r2SCAN meta-GGA run on ZrFe2Si2 (I4/mmm) finished: E_f = -0.56 eV per atom
DFT (PBE) run on manganese cobalt zinc hydride MnCo₆ZnH₂ (Fm3̄m, #225) finished: E_f = 0.06 eV per atom
HSEsol run on TaRb₂O₃F (I4mm, #107) finished: E_f = -2.77 eV per atom
r²SCAN+rVV10 run on ZnNa₂SiS₄ (I4̄, #82) finished: E_f = -1.12 eV per atom
r²SCAN+U run on titanium ruthenium oxide Ti₂RuO₆ (P4₂/mnm, #136) finished: E_f = -2.58 eV per atom
r2SCAN meta-GGA run on titanium cobalt silicide TiCoSi (Pnma, #62), spin-restricted finished: E_f = -0.76 eV per atom
r²SCAN+rVV10 run on vacancy-ordered double perovskite thallium zirconium chloride (Fm3̄m, #225) finished: E_f = -1.82 eV per atom
r2SCAN meta-GGA run on PbBiCuFe2Se6 (Cm) finished: E_f = -0.40 eV per atom
r²SCAN+U run on calcium titanium oxide CaTi₂O₄ (I4₁/a, #88) finished: E_f = -3.21 eV per atom
r²SCAN+rVV10 run on Cs2PdF4 (P42/mnm) finished: E_f = -2.39 eV per atom
r²SCAN+rVV10 run on Cs-Pt-Bi compound Cs₂PtBi₂ (Cmcm, #63) finished: E_f = -0.48 eV per atom
HSE06 hybrid DFT run on α-silver gallium oxide finished: E_f = -1.28 eV per atom
r²SCAN+U run on La4Fe3RuO12 (P-1) finished: E_f = -2.75 eV per atom
r2SCAN meta-GGA run on TiEuO₃Cl (C2/m, #12) finished: E_f = -3.12 eV per atom
r2SCAN meta-GGA run on RbBiClF6 (P-1) finished: E_f = -2.13 eV per atom
r²SCAN+U run on strontium calcium vanadium oxide SrCaVO₄ (C2, #5) finished: E_f = -3.01 eV per atom